Simulation summary

DFT (PBEsol) predicts that Pt5Ag4 in I4/mmm has a formation energy from the elements of 0.03 eV/atom.
MS2 gives Ga2TeSe in P3m1 (remark: doubtful: it includes the strain energy of another functional's geometry) a formation energy from the elements of -0.43 eV/atom.
PET-MAD-S 1.6 (machine-learned potential) gives HfZrPt2AlBi in I-4 a formation energy from the elements of -0.96 eV/atom.
r2SCAN meta-GGA predicts that Ru4SiGe in Pmn21 has a formation energy from the elements of -0.24 eV/atom.
PET-OMat-S (machine-learned potential) predicts that a 2D slab of Ta7Se12 in C2/m (1 monolayer) (remark: doubtful: it includes the strain energy of another functional's geometry) has a formation energy from the elements of -0.77 eV/atom.
As measured, FeSi (P213) has a formation enthalpy of -19 kcal/mol, or -0.412 eV/atom (298 K). DFT-LDA predicts that CsCl-type FeSi has a formation energy from the elements of -0.70 eV/atom.
DFT (PBEsol) predicts that Ti2WAl9 in Fmmm has a formation energy from the elements of -0.34 eV/atom.
r2SCAN+rVV10+SOC gives Ti2NbAl9 in Immm (remark: doubtful: it includes the strain energy of another functional's geometry) a formation energy from the elements of -0.45 eV/atom.
PET-MAD-S 1.6 (machine-learned potential) predicts that OsRu2Pd4 in C2/m has a formation energy from the elements of 0.18 eV/atom.
r2SCAN meta-GGA gives Sc2Co3RhSn2 in Fmmm a formation energy from the elements of -0.41 eV/atom.
DFT (PBEsol) predicts that YTaN2O in Pnma has a formation energy from the elements of -2.05 eV/atom.
HSE06 hybrid DFT gives MgLaIrSi2 in I-4m2 (remark: doubtful: it includes the strain energy of another functional's geometry) a formation energy from the elements of -0.81 eV/atom.